{"compound": "intermetallic Sc4Rh2PtGa", "space_group": "#166", "method": "r²SCAN", "plasma frequency [eV]": 4.96, "rms Fermi velocity [×10⁵ m/s]": 6.00, "resistivity times mean free path [×10⁻¹⁶ Ω m²]": 12.7, "lowest plasma frequency [eV]": 4.92, "highest plasma frequency [eV]": 5.03, "resistivity times mean free path along best axis [×10⁻¹⁶ Ω m²]": 12.2}
{"compound": "BaCdB2O5", "space_group": "#5", "method": "r²SCAN", "distance to the next valence band [eV]": 0.20}